PBEsol on HSE06 geometries predicts that an Au–Sn defect pair (AuSi–SnSi) in Si (charge 0, spin 1/2, about Cs symmetry, nucleus: Si with 4 Si at 2.32 to 2.36 Å, 4.7 Å from the atom with the most spin, mean of 2 alike) has a net spin on the atom (in its Voronoi cell) of 0.017 electrons.
DD-PBE0 on HSE06 geometries predicts that a S–Si defect pair (SO–SiHf) in monoclinic HfO2 (charge -1, spin 1/2, on the O site with 4 Hf at a mean 2.20 Å, about C1 symmetry, nucleus: Hf with 6 O at 2.03 to 2.21 Å and 1 S at 2.50 Å, 4.33 Å from the atom with the most spin) (remark: this charge is never the stable one) has a net spin on the atom (in its Voronoi cell) of 0.056 electrons.
DFT-HSE06 predicts that a substitutional Nb impurity at the Si site (NbSi) in 4H-SiC (4H polytype, charge -1, spin 1, on the quasi-cubic site of Si, about C3v symmetry, nucleus: Si with 4 C at 1.83 to 1.90 Å, 3.13 Å from the atom with the most spin, mean of 6 alike) has a net spin on the atom (in its Voronoi cell) of 0.019 electrons, a net s spin on the atom (in its PAW sphere) of 0.004 electrons and a net p spin on the atom (in its PAW sphere) of 0.007 electrons.
r2SCAN on HSE06 geometries predicts that Co on C's site in C [Fd-3m] (charge -2, spin 3/2, about Td symmetry, nucleus: C with 4 C at 1.52 to 1.55 Å, 3.92 Å from the atom with the most spin, mean of 12 alike) has a net spin on the atom (in its Voronoi cell) of 0.019 electrons.
DFT-HSE06 gives a substitutional Tc impurity at the Ti site (TcTi) in rutile TiO2 [P4_2/mnm, No. 136] (charge +1, spin 1, about C2 symmetry, nucleus: Ti with 6 O at 1.91 to 2.07 Å, 3.63 Å from the atom with the most spin, mean of 2 alike) a net spin on the atom (in its Voronoi cell) of 0.011 electrons, a net s spin on the atom (in its PAW sphere) of 0.001 electrons, a net p spin on the atom (in its PAW sphere) of 0.001 electrons and a net d spin on the atom (in its PAW sphere) of 0.010 electrons.
PBEsol on HSE06 geometries predicts that a substitutional Pd impurity at the Ga site (PdGa) in GaAs (charge -1, spin 1, about C3v symmetry, nucleus: As with 4 Ga at 2.45 to 2.47 Å, 6.18 Å from the atom with the most spin, mean of 6 alike) (remark: the ground state is unsure; sensitive to the k-mesh) has a net spin on the atom (in its Voronoi cell) of 0.035 electrons.
DD-PBE0 on HSE06 geometries predicts that Hf on Zr's site next to Si on Zr's site in monoclinic ZrO2 [P21/c] (charge -1, spin 1/2, about C1 symmetry, nucleus: Hf with 7 O at 2.04 to 2.26 Å, part of the defect, 3.45 Å from the atom with the most spin) has a net spin on the atom (in its Voronoi cell) of 0.009 electrons.
DFT-HSE06 gives a substitutional Cd impurity at the Si site (CdSi) in beta-Si3N4 [P6_3/m, No. 176] (charge 0, spin 1, about Cs symmetry, nucleus: Si with 4 N at 1.72 to 1.73 Å, 1.73 Å from the atom with the most spin) a net spin on the atom (in its Voronoi cell) of 0.000 electrons, a net s spin on the atom (in its PAW sphere) of -0.003 electrons, a net p spin on the atom (in its PAW sphere) of -0.008 electrons and a net d spin on the atom (in its PAW sphere) of 0.006 electrons.